Calculated properties

We ran r2SCAN+rVV10 on the band of the Si-N stretch of NH2 bonded to Si (2 modes per cell) at the reacting site after the step N-H* + Hf(NMe2)4 → N-Hf(NMe2)3* + HNMe2 on NH2/NH-terminated amorphous Si3N4 (4.3 NH2/nm², 4.3 NH/nm²) (1.2 nm² cell) (remark: such values missed their lab check in r2SCAN+rVV10; one small patch, and a learned potential made the glass; the product may have lower forms) and found that its ω_harm (intensity-weighted mean) is 822 1/cm and its harmonic frequency with H replaced by D is 787 1/cm.
We ran HSE06 hybrid DFT on O interstitial in the interfacial region of Al2O3 on Ga-terminated (001) GaAs (8.1 Å into the GaAs from interface 2, the lower cation-terminated (001) face of GaAs against Al2O3, bonded to 1 As + 1 Ga at charge 0, bonded to 4 Ga at charge -2) (remark: one site in one model; this method missed its lab check) and found that its disproportionation energy U_eff for 2 D^q → D^(q+1) + D^(q−1), q = -1 is -2.01 eV.
When randomly placed Ti atoms on Al sites in Al2Ti (Cmmm) (6.2 per 100 lattice sites, or 9% of the Al sites, begun with parallel moments, atoms at rest, averaged over directions) is calculated with LDA + Kubo-Greenwood on PBEsol geometries (remark: relaxed without spin), the spin-resolved residual resistivity for spin aligned with the starting magnetization is 270 μΩ cm and the ρ_0↓ (↓ = spin antiparallel to the starting moments) is 270 μΩ cm.
When the ZrO2 model cluster Zr(OH)3-OZr(OH)3 at the third transition state of its zirconium–oxygen bond cleavage by HF in aqueous medium (6 further explicit waters, etchant at 1 mol/L, a path on which the metal first binds the new group; at this point: 2 H transfers) is calculated with ωB97M-V/SMD//B3LYP-D4, the Wiberg bond index (WBI) for the Zr-O bond to the departing group is 0.32, the IAO net charge q(Zr) of the central atom is 1.78 e and the leaving-oxygen IAO charge is -0.76 e.
When NaCl-type MgO supercell (16 f.u.) with 2 B substituting for Mg and 2 N substituting for O (lowest arrangement found, stress-free, space group Cc, pseudocubic axes a ≤ b ≤ c, single domain at 0 K and fixed strain) is calculated with DFT (PBEsol) (remark: the same calculation in r2SCAN+rVV10 missed its lab check; the rock-salt cell is probably only metastable; r2SCAN+rVV10 misses the rise in permittivity seen in real (Be,Mg)O films), the average static dielectric constant is 10.4, the static dielectric tensor component ε_aa is 9.56, the static κ along the b axis is 10.6 and the static relative permittivity along the c axis is 11.1.
We ran r2SCAN+rVV10 on the band of the Ir-F stretch of F bonded to Ir and Mo (2 modes per cell) at the reacting site after the step MoF6 → MoF5* + F* on uncovered (111) face of iridium (1.0 nm² cell) (remark: the product may have lower forms) and found that its mean length of the bonds involved in the stretch is 2.105 Å and its bond-projected interatomic force constant in Cartesian coordinates is 6.1 eV/Å².
We ran PW6B95-D3(BJ)//ωB97X-D3(BJ) on the reactant complex of the gas-phase abstraction Ru(cymene)(chd) + CH3 → Ru(cyclo[C(C(CH3)2)CHCHC(CH3)CHCH])(chd) + CH4 (doublet; chd: 1,3-cyclohexadiene, cymene: p-cymene) (remark: not checked against measurements) and found that its enthalpy relative to the separated reactants at 298 K is -6.8 kJ mol⁻¹.
When an O atom (bonded to 4 Zn; 2.37 Å from the defect) at interstitial H (charge +1; as a hydroxyl; nearest metals Zn at 2.3 Å, Zn at 2.3 Å, Zn at 2.5 Å, Zn at 2.6 Å and Zn at 2.6 Å) in amorphous Ga-Zn oxide (Ga:Zn = 1:5) is calculated with r2SCAN meta-GGA (remark: not checked against measurements; a learned potential made the glass; without the cell's charged background, about 0.2 eV higher per unit of positive charge; with the core hole its sign may differ), the O 1s BE shift (initial state only) vs. mean O BE of the defect-free film is -0.01 eV and the initial-state oxygen 1s core-electron binding energy minus that of the same atom without the defect is 0.10 eV.
We ran DD-r2SCAN on a substitutional silver impurity at the aluminum site in wurtzite AlN (net spin 1 μB at charge -1 and 0 μB at charge -2) (remark: such values missed their lab check) and found that its Franck–Condon shift d_FC in charge state -1, from the geometry of charge state -2 is 0.66 eV, its electron–phonon coupling strength (Huang–Rhys factor) in charge state -1, from the geometry of charge state -2 is 14, its ħω_eff, charge state q = -1, along the -1/-2 configuration coordinate is 37 meV, its Franck–Condon shift d_FC in charge state -2, from the geometry of charge state -1 is 0.70 eV, its electron–phonon coupling strength (Huang–Rhys factor) in charge state -2, from the geometry of charge state -1 is 16 and its ħω_eff, charge state q = -2, along the -1/-2 configuration coordinate is 34 meV.
We ran r2SCAN+rVV10//rev-vdW-DF2 on the reaction SiH3Cl* → SiH3* + Cl* on Si-terminated CoSi2(111) precovered with 2.7 Me-amd per nm² (1.49 nm² cell, Me-amd: N,N'-dimethylacetamidinate) (remark: the same calculation in rev-vdW-DF2 missed its lab check on clean surfaces' barriers; the layer has a lower arrangement that the search missed; the saddle is mainly another motion than the bond's breaking; the clean surface's cell may differ in width; it binds differently on the clean surface) and found that its ΔE_TS relative to the clean surface (gas-phase reference for both) is -0.29 eV.
When a C atom (bonded to H and 2 C) of intact adsorbed hexafluoroacetylacetone (enol) on hydroxylated monoclinic HfO2(001), with 7.6 bridging OH per nm² (coverage 0.95 per nm²) is calculated with PBEsol ΔSCF on r2SCAN+rVV10 geometries (remark: not checked against measurements; at best metastable, as a reacted form is lower), the ΔBE(C 1s) vs. C bonded to H and 2 C in Hhfac(g) is -2.24 eV.
When a Zn atom (bonded to 4 O; 3.35 Å from the defect) at an O vacancy holding one H (charge -1; as H on metal; the missing O was bonded to 1 Ga and 2 Zn; nearest metals Zn at 1.4 Å, Ga at 1.6 Å, Zn at 2.3 Å, Zn at 3.2 Å and Zn at 3.3 Å) in non-crystalline Ga-Zn oxide of metal composition Ga:Zn = 1:2 is calculated with r2SCAN meta-GGA (remark: such values missed their lab check; a learned potential made the glass; metals trap two of the electrons, and in HSE06 such forms are almost never as stable as charge +1), the ⁶⁷Zn NQCC (C_Q) is 31.8 MHz and the η_Q is 0.64.
We ran RPBE//r2SCAN+rVV10 on the removal of one surface atom as AsF3(g) on initially bare GaAs(110), after adsorbing 8.9 F per nm² (1.35 nm² cell) (remark: not checked against measurements; a rebuilt layer, which a real surface needn't reach; an upper bound) and found that its lowest-energy removal cost among the sites examined, any ligands taken off the surface is 2.21 eV.
We ran HSE06 ΔSCF on r2SCAN+rVV10 geometries on a surface O atom (bonded to Si, and to Co of the adsorbate; 0.3 Å below the adsorbate-free surface's top heavy atom) beside the adsorbed product of the step O-Co(C5H5)* + H2O2 → O-Co(OOH)* + CpH (earlier: CoCp2 binds at O-H and loses Cp as CpH) on silanol-terminated SiO2 (α-cristobalite, (101) face) with 4.9 single ≡Si–OH sites per nm² (coverage 0.61 per nm²) (remark: its lab check passed, but had no case like this; the product may have lower forms) and found that its O 1s BE (vs. E_vac of the adsorbate-free surface, one-point calibration to experiment) is 536.20 eV and its ΔE_B(O 1s) relative to the substrate line is -1.75 eV.
When a single Mo adatom on Si(100)-(2×1), with one OH and one H on each dimer, and every OH on the same side of the row (including any reaction with the surface) is calculated with rev-vdW-DF2 (remark: the same calculation in r2SCAN+rVV10 missed its lab check; may include a change of the surface itself; an atom lies within the surface; it reacts with the surface, and a lower structure may well be missing), the binding energy relative to the free atom (positive = bound) is 4.33 eV.
We ran RPBE-D3//r2SCAN+rVV10 on InMe3 adsorbed on bare tetragonal SrTiO3(001), SrO-ended (coverage 0.83 per nm², intact) (remark: not checked against measurements; the real surface's reconstruction is left out) and found that its E_ad (negative values indicate attraction to the surface) is -1.91 eV.
When an O atom (bonded to 3 Ga; 2.74 Å from the defect) at an O vacancy holding one H (charge +1; as H on metal; the missing O was bonded to 3 Ga; nearest metals Ga at 1.7 Å, Ga at 1.9 Å, Ga at 2.8 Å, Ga at 2.9 Å and Ga at 3.2 Å) in amorphous Ga2O3 is calculated with r2SCAN meta-GGA (remark: such values missed their lab check; a learned potential made the glass), the NQCC C_Q for ¹⁷O is 7.15 MHz and the η_Q is 0.46.
When the reaction in water of the HF2⁻ anion with the silicon nitride model compound Si(OH)3-NH2 to break the Si–N bond (no further explicit waters, etchant at 1 mol/L, associative path) is calculated with ωB97M-V/SMD//B3LYP-D4 (remark: this method missed its lab check; with so few waters the separated reactants lie too high, so the etchant seems too reactive), the Gibbs free energy of association of the separated reactants into the reactant complex at 25 °C is -3.1 kJ mol⁻¹, the activation free energy from the separated reactants to the first transition state (Si–F bond formation) at 25 °C is 34.6 kJ mol⁻¹, the Gibbs free energy of the first intermediate (adduct) relative to the separated reactants at 25 °C is 11.6 kJ mol⁻¹, the ΔG(separated reactants → TS2) at 25 °C (H transfer) is 45.2 kJ mol⁻¹, the ΔG of the second intermediate vs. separated reactants (adduct, 25 °C) is -17.5 kJ mol⁻¹ and the ΔG(TS3, Si–N cleavage) vs. separated reactants at 25 °C is -6.6 kJ mol⁻¹.
We ran HSE06 on r2SCAN geometries on an O atom (bonded to 4 In; 3.52 Å from the defect) at an O vacancy with one H 2.1 Å away (charge -1; as H on metal; the missing O was bonded to 3 In; the metals nearest to the vacant site are In at 1.7 Å, In at 1.8 Å, In at 2.2 Å, In at 3.6 Å and In at 3.9 Å) in non-crystalline In-Zn oxide of metal composition In:Zn = 5:1 (remark: such values missed their lab check; a learned potential made the glass; the structure isn't a minimum in HSE06; metals trap two of the electrons, and in HSE06 such forms are almost never as stable as charge +1) and found that its NQCC C_Q for ¹⁷O is 1.71 MHz.
When the reaction of WBr4Cl with HCl to form WBr3Cl2 and HBr in the gas phase is calculated with PBE0-D3(BJ)//ωB97X-D3(BJ) (remark: the same calculation in ωB97M-V missed its lab check on transition metals' reaction enthalpies; strong spin-orbit coupling is left out), the ΔH_r(T = 298 K) is 4.2 kJ mol⁻¹.
When a rhodium interstitial defect in 4H-SiC (4H polytype, charge +1, spin 1, about C3v symmetry, nucleus: C with 4 Si at 1.87 to 1.99 Å and 1 Rh at 2.32 Å, 2.32 Å from the atom with the most spin, mean of 3 alike) is calculated with HSE06 hybrid DFT (remark: the ground state is unsure), the smallest-magnitude principal value of the ¹³C hyperfine tensor is 23.6 MHz, the ¹³C hyperfine principal value A_2 (intermediate in magnitude) is 23.9 MHz, the largest-magnitude principal component of the carbon-13 HFC tensor is 37.8 MHz and the core-polarization contribution to the ¹³C isotropic hyperfine coupling constant is -3.81 MHz.
When interstitial O next to a vacancy of Al in AuAl2 (Fm-3m) is calculated with LAK + defect scattering theory (remark: not checked against measurements; a host atom left its site as it relaxed; spin-orbit coupling would change it; only metastable, as the same atoms are lower as a pair), the Δρ_0/c in the dilute limit is 18.1 μΩ cm per at.%.
When layered hexagonal phase of ZnO with a calcium cation fraction of 8.33%, constrained to stay flat (clamped to the wurtzite phase's (0001) plane at +3% biaxial strain, one quasi-random Zn44Ca4O48 cell) is calculated with HSE06 on r2SCAN+rVV10 geometries (remark: this method missed its lab check), the calculated energy gap (counting any defect levels) is 3.09 eV.
We ran LAK with a full core hole on r2SCAN geometries on an O atom (neighbours In at 2.09 Å (which has 5 O), In at 2.10 Å (5 O), In at 2.13 Å (5 O), In at 2.26 Å (5 O); 2.72 Å from the defect) at an O vacancy (charge 0; the missing O was bonded to 3 In and 2 Zn; nearest metals In at 1.5 Å, In at 2.3 Å, In at 2.4 Å, Zn at 2.4 Å and Zn at 2.5 Å) in In-Ga-Zn oxide (amorphous, 4:1:1 metal atomic ratio) (1 eV broadening, energy scale calibrated to ZnO's measured peak) (remark: not checked against measurements; a learned potential made the glass) and found that its absolute height of the 1st of 3 peaks in the oxygen K-edge absorption spectrum is 1.06 Mb, its oxygen K-edge photoabsorption cross section at peak 2 of 3 is 0.85 Mb and its photoabsorption cross-section σ at the 3rd of 3 O K-edge peaks is 0.35 Mb.